Calculated properties

rev-vdW-DF2 gives Ru(cyclo[CCHCHCHCH])Cp adsorbed on Ru(0001) a nearest-neighbour distance from adsorbate Ru to surface Ru of 2.57 Å, a nearest surface Ru distance from adsorbate C of 2.07 Å, a length of the longest Ru-C bond within the adsorbed species of 2.30 Å and a longest C–C bond in the adsorbed species of 1.48 Å.